We ran r2SCAN+D3(BJ) on the (001) surface of Ti2AlO5 [Cmcm] (19.3 Å film) and found that its near-Fermi-level density of states (DOS, window half-width ≈ 0.2 eV) is 0.479 states/eV per atom.